HSE06 hybrid DFT run on AgTmTe2 (P3m1) (remark: 4f levels left out) finished: calculated band gap = 1.7 eV
r2SCAN meta-GGA run on Al2Cu2Co (I4/mmm) finished: magnetic moment = 0.0 μB/atom
r2SCAN meta-GGA run on CoReW2 (P42/mmc) finished: magnetic moment = 0.4 μB/atom
r2SCAN+rVV10 run on PH5Cl4 (Cm) finished: volume = 17 Å³/atom
r2SCAN+U run on GaCrO3 (C2/m) finished: largest atomic moment = 2.45 μB, magnetisation = 0.00 T, lead of parallel spins over the best other order = -1.6 meV per magnetic atom
r2SCAN meta-GGA run on LiTl (Pm-3m) finished: density = 8.57 g/cm³, cohesive energy = 2.08 eV/atom, states at Fermi level = 0.33 per eV per atom
r2SCAN meta-GGA run on BaHg2Pb2 (I4/mmm) finished: density = 9.67 g/cm³, energy above competing phases = 54 meV/atom, cohesive energy = 2.10 eV/atom
DFT (PBE) run on InIr2Nb2Sb (I-42d) finished: volume = 20 Å³/atom